{"formula": "Zn2HgTe3", "sg": "P1", "xc": "HSE06 hybrid DFT", "calculated band gap E_g [eV]": 0.7}
{"formula": "Ga4Al2PSb5", "sg": "P3m1", "case": "+1.5% uniaxial strain along [1-100]", "xc": "HSEsol", "calculated band gap E_g [eV]": 0.3}
{"formula": "rock-salt GaTe", "case": "-0.5% uniaxial strain along [110]", "xc": "LAK", "calculated band gap E_g [eV]": 0.0, "experiment": "unstrained GaTe (layered, C2/m): band gap = 1.8 eV (0 K)"}
{"formula": "Ga₈As₇Sb", "sg": "I4̄2m, no. 121", "case": "on the lattice of In8As7Sb", "xc": "PBEsol+D3", "calculated band gap E_g [eV]": 0.0}
{"formula": "Sc₃GaAl₃N₇", "sg": "R3m, no. 160", "case": "+1% uniaxial strain along [1-100]", "xc": "DFT (PBEsol)", "calculated band gap E_g [eV]": 0.9}
{"formula": "Ba₃SrZn₃F₁₄", "sg": "P31m, no. 157", "xc": "r2SCAN meta-GGA", "calculated band gap E_g [eV]": 5.7}
{"formula": "C₆H₂F₄O₂", "sg": "P2₁/c, no. 14", "xc": "HSE06+D3(BJ)", "calculated band gap E_g [eV]": 4.3}
{"formula": "Mn₂Ni₃AlS₈", "sg": "R3̄m, no. 166", "xc": "HISS", "calculated band gap E_g [eV]": 0.0}
{"formula": "La₃CuZrS₇", "sg": "P6₃, no. 173", "case": "-1.2% biaxial strain in the (10-10) plane", "xc": "HSE06 hybrid DFT", "calculated band gap E_g [eV]": 2.8}
{"formula": "Rb3Cl2Br", "sg": "P-3m1", "case": "on the lattice of K3Cl2Br", "xc": "PBEsol+D3", "calculated band gap E_g [eV]": 5.0}
{"formula": "InSeBr", "sg": "P6₃mc, no. 186", "xc": "DFT-LDA", "calculated band gap E_g [eV]": 1.5}
{"formula": "Sc2MnAg", "sg": "P4/mmm", "xc": "PBEsol+SOC", "calculated band gap E_g [eV]": 0.0}
{"formula": "BaEuAg₂Cu₂Ge₄", "sg": "C222, no. 21", "case": "+2% uniaxial strain along [001], other dimensions held", "xc": "HISS", "calculated band gap E_g [eV]": 0.0}
{"formula": "Ba₉Ge₄O", "sg": "I4/m, no. 87", "case": "+1.5% uniaxial strain along [001]", "xc": "HSE06 hybrid DFT", "calculated band gap E_g [eV]": 0.4}
{"formula": "GeSb2Se4", "case": "sheet", "xc": "HSE12s", "calculated band gap E_g [eV]": 0.4}
{"formula": "LaNiRuGe₂", "sg": "I4̄m2, no. 119", "xc": "HSE12", "calculated band gap E_g [eV]": 0.0}